First-principles data

At the r²SCAN level, Cd6S2Se3Te (space group P3m1) shows a volume of 29 Å³/atom.
At the TPSS level, orthorhombic ordered Mg0.5Hg0.5Te (space group Pmn21) shows a hole mass (harmonic mean over directions) of 0.113 m_e.
At the r²SCAN level, monoclinic rubidium lanthanum bromide (Rb3LaBr6) (space group C2/m) shows a volume of 43 Å³/atom.
According to r2SCANh, rhombohedral CdZn4SeTe4 (space group R3m) has a volume of 29 Å³/atom.